formula, case, theory, remark, "log10 of the rate of crossing the barrier in s⁻¹ (from the gas at 1 Torr, per free site, 100 °C)", "log10 of the rate of crossing the barrier in s⁻¹ (from the gas at 1 Torr, per free site, 200 °C)", "log10 of the rate of crossing the barrier in s⁻¹ (from the gas at 1 Torr, per free site, 300 °C)", "log10 of the rate of crossing the barrier in s⁻¹ (from the gas at 1 Torr, per free site, 400 °C)", "log10 of the rate constant of crossing the barrier in s⁻¹ (from the adsorbed state, 100 °C)", "log10 of the rate constant of crossing the barrier in s⁻¹ (from the adsorbed state, 200 °C)"
adsorbate-free α-quartz SiO2(0001) slab capped by siloxane linkages, "reaction ZrCl4 → ZrCl3* + Cl* (dissociative adsorption), 1.44 nm² cell", transition-state theory on HSE06-D3(BJ)//r²SCAN+rVV10, r2SCAN+rVV10 missed its lab check on barriers; may be largely strain, -44.8, -35.3, -29.0, -24.5, -40.5, -29.5